Simulation summary

the gas-phase dissociation SiF3(NMe2) → SiF3 + NMe2 was studied in B2GP-PLYP-D3(BJ)//ωB97X-D3(BJ) (remark: not checked against measurements), where its bond dissociation energy at 0 K equals 4.50 eV.
Within r2SCAN-D4//ωB97X-D3(BJ), the gas-phase dissociation Si(OH)3(OEt) → Si(OH)2(OEt) + OH (remark: not checked against measurements) is found to have a bond dissociation energy at 0 K of 5.61 eV.
the gas-phase dissociation EtCpH → C7H9 (SMILES C[CH]C1=CC=CC1) + H (parent molecule: 1-ethylcyclopentadiene) was studied in B2GP-PLYP-D3(BJ)//ωB97X-D3(BJ) (remark: not checked against measurements; spin-contaminated), where its bond dissociation energy at 0 K equals 3.34 eV.
Within CCSD(T)//ωB97X-D3(BJ), the gas-phase dissociation CH3CCl3 → CH3CCl2 + Cl (parent molecule: 1,1,1-trichloroethane) (remark: not checked against measurements) is found to have a bond dissociation energy at 0 K of 3.14 eV.
cleavage of the CoF–OH bond in gas-phase CoF(OH) was studied in r2SCAN-D4//ωB97X-D3(BJ) (remark: not checked against measurements; a ground state's spin is unsure), where its bond dissociation energy at 0 K equals 4.31 eV.
Within CCSD(T)//ωB97X-D3(BJ), cleavage of the CF3O–CF3 bond in gas-phase CF3OCF3 (parent molecule: bis(trifluoromethyl) ether) (remark: not checked against measurements) is found to have a bond dissociation energy at 0 K of 4.59 eV.
the gas-phase dissociation SiHEt → SiEt + H was studied in B2GP-PLYP-D3(BJ)//ωB97X-D3(BJ) (remark: not checked against measurements), where its bond dissociation energy at 0 K equals 3.08 eV.
the gas-phase dissociation NbEtCl4 → NbCl4 + C2H5 was studied in B2GP-PLYP-D3(BJ)//ωB97X-D3(BJ) (remark: not checked against measurements), where its bond dissociation energy at 0 K equals 1.67 eV.
Within PBE0-D3(BJ)//ωB97X-D3(BJ), the gas-phase dissociation Al(MeCp) → Al + MeCp (remark: not checked against measurements) is found to have a bond dissociation energy at 0 K of 3.87 eV.
Within r2SCAN-D4//ωB97X-D3(BJ), cleavage of the SnH3–SH bond in gas-phase SnH3(SH) (remark: not checked against measurements) is found to have a bond dissociation energy at 0 K of 3.00 eV.
Within ωB97M-V//ωB97X-D3(BJ), the gas-phase dissociation WCl4(OH) → WCl3(OH) + Cl (remark: not checked against measurements) is found to have a bond dissociation energy at 0 K of 3.09 eV.
Within B2GP-PLYP-D3(BJ)//ωB97X-D3(BJ), the gas-phase dissociation SiF3(StBu) → SiF2(StBu) + F (remark: not checked against measurements) is found to have a bond dissociation energy at 0 K of 6.80 eV.